{"formula": "SiO2-covered Si(001)", "case": "added S atom (bonded to 1 H at 1.34 Å and 1 Si at 2.12 Å with an angle of 91°; 2.7 Å into the amorphous SiO2 from the interface) at a Si dangling bond (backed by three O) with added SH (charge 0; 3.3 Å into the amorphous SiO2 from the interface) in a stack", "xc": "HSE06 hybrid DFT", "remark": "one small model of the interface", "ground-state intrinsic atomic orbital (IAO) charge on the sulfur atom [e]": -0.30}